{"compound": "ZnNiCu", "space_group": "Imma, No. 74", "method": "hybrid DFT (HSE06)", "remark": "doubtful: it includes the strain energy of another functional's geometry", "enthalpy of formation [eV atom⁻¹]": 0.06}
{"compound": "As₂OSeS", "space_group": "P1, No. 1", "method": "r²SCAN+D3(BJ)", "enthalpy of formation [eV atom⁻¹]": -0.50}
{"compound": "L10 NiPt", "method": "TM", "enthalpy of formation [eV atom⁻¹]": -0.10, "observed": "Pt0.5Ni0.5 (alloy, Fm-3m): formation enthalpy = -9.264 kJ/mol, or -0.09601 eV/atom (298 K, solid solution, from solid Pt and Ni)"}
{"compound": "ZrIr₂Ga", "space_group": "I4/mmm, No. 139", "method": "DFT (PBEsol)", "enthalpy of formation [eV atom⁻¹]": -0.76}
{"compound": "SnPb₃STe₃", "space_group": "Pmm2, No. 25", "method": "optB88-vdW", "enthalpy of formation [eV atom⁻¹]": -0.51}
{"compound": "LaPt", "space_group": "Cmcm, No. 63", "method": "optB88-vdW", "remark": "doubtful: it includes the strain energy of another functional's geometry", "enthalpy of formation [eV atom⁻¹]": -1.26, "observed": "formation enthalpy = -199 kJ/mol (298 K, high temperature calorimetry)"}
{"compound": "BaSbBiO₆", "space_group": "P312, No. 149", "method": "MS-PBEl", "enthalpy of formation [eV atom⁻¹]": -1.60}
{"compound": "Be3Cd2Zn2S7", "space_group": "R3m", "method": "DFT (PBEsol)", "enthalpy of formation [eV atom⁻¹]": -0.80}
{"compound": "CaCuC2", "space_group": "Amm2", "method": "hybrid DFT (HSE06)", "enthalpy of formation [eV atom⁻¹]": 0.11}
{"compound": "ordered Al₀.₂₅Sc₀.₂₅In₀.₅N", "space_group": "C2/m, No. 12", "method": "r²SCAN+D3(BJ)-ATM", "enthalpy of formation [eV atom⁻¹]": -0.81}
{"compound": "BeAg₂SnO₄", "space_group": "I4̄, No. 82", "method": "hybrid DFT (HSE06)", "remark": "doubtful: it includes the strain energy of another functional's geometry", "enthalpy of formation [eV atom⁻¹]": -1.21}
{"compound": "iron digermanide (FeGe₂)", "space_group": "Fmmm, No. 69", "method": "hybrid DFT (HSE06)", "enthalpy of formation [eV atom⁻¹]": 0.10}
{"compound": "TaIrCo₄", "space_group": "F4̄3m, No. 216", "method": "TM", "enthalpy of formation [eV atom⁻¹]": -0.20}
{"compound": "Sn₂GePb₅", "space_group": "Cmm2, No. 35", "method": "PET-OMAD-S (machine-learned potential)", "enthalpy of formation [eV atom⁻¹]": 0.21}
{"compound": "CuReO4", "space_group": "I-4", "method": "mBEEF", "enthalpy of formation [eV atom⁻¹]": -1.40}
{"compound": "Nb₂V₂CN₃", "space_group": "P3m1, No. 156", "method": "DFT (r2SCAN)", "enthalpy of formation [eV atom⁻¹]": -0.92}